## aqueous acid attack by H3O⁺ on cluster-modeled InN (InF2(H2O)-NHIn(OH)2(H2O)) with hydrolytic In-N bond rupture, hydrolysis reaction, 3 additional explicit waters, etchant concentration 1 mol/L
ωB97M-V/SMD//B3LYP-D4 results
remark: this method missed its lab check; includes the metal's uptake of water; the metal may hold too few waters; forms with a further bridge, which can be much lower, were left out
Gibbs free energy of the reactant complex relative to the separated reactants at 25 °C: -82.7 kJ/mol
ΔG(TS) relative to separated reactants (In–N bond breaking, H transfer, 25 °C): -6.0 kJ/mol
free energy of the product complex with respect to the isolated reactants at 25 °C: -81.2 kJ/mol